Simulation summary

Ti11CrGa6 [P-62m] was studied in PBEsol+DMFT at 600 K with a fixed double counting, where its magnetic-ion contribution to the states at the poorer edge of the DMFT gap (0 if there is no gap or a wide band sets it) equals 0.00 %.